Simulation summary

compound & space group & system & functional & remark & DOS near E_F (about ±0.2 eV) [states/eV per atom] \\
\hline
La2Ni2Ag(1 0 1) & P4/mbm & 11.8 Å film & PBEsol & - & 0.755 \\
Pd4Au4Bi & - & slab model of the (100) surface, about 9 Å thick (on the ordered crystal's own axes), with Cu for the outermost Au & HSE06 & - & 0.403 \\
Hf2TiNi(1 1 0) & P4/mmm & 6.6 Å film & LDA & - & 1.394 \\
TiCo2Al2 & I4mm & - & HSE06 & - & 0.439 \\
MgWRh2(1 1 0) & P4/mmm & 10.1 Å film & HSE06 & - & 0.439 \\
AuSb2S2 & P21/m & - & r2SCAN+SOC & - & 0.193 \\
Ba3Ga2(1 1 0) & C2/c & 12.3 Å film & r2SCAN & - & 0.800 \\
Pd5Au(0 1 0) & C2/m & 4.1 Å film & PBEsol & doubtful & 2.283 \\